DFT results

LDA run on NbW3Co8 (space group P-4m2) (remark: doubtful: it includes the strain energy of another functional's geometry) finished: ΔHf = -0.05 eV per atom
revTPSS run on RuZrNbN₂ (space group #160) (remark: doubtful: it includes the strain energy of another functional's geometry) finished: ΔHf = -0.78 eV per atom
PBEsol run on BaBiCuS2Se (space group Cmcm) finished: ΔHf = -0.94 eV per atom
PBEsol run on cubic perovskite KMgCl₃ finished: ΔHf = -1.96 eV per atom
PET-MAD-S 1.6 (machine-learned potential) run on BaAu (space group Pnma) finished: ΔHf = -0.82 eV per atom
PBEsol run on Ti₄PbC₂Se (space group #187) finished: ΔHf = -0.93 eV per atom
MACE-MPA-0 (machine-learned potential) run on AgInAl₂O₄ (space group #187) finished: ΔHf = -2.16 eV per atom
r²SCAN run on Ta₅Mn₄Rh (space group #123) finished: ΔHf = -0.17 eV per atom
PBEsol run on BaSr₂MgBi₂O (space group #107) finished: ΔHf = -1.29 eV per atom
PET-OMat-S (machine-learned potential) run on YRu₂GaC (space group #63) finished: ΔHf = -0.41 eV per atom
r²SCAN run on Nb3Mo3SnGe (space group R3) finished: ΔHf = -0.23 eV per atom
HSE06 run on Cs₂HfClBr₅ (space group #107) finished: ΔHf = -1.95 eV per atom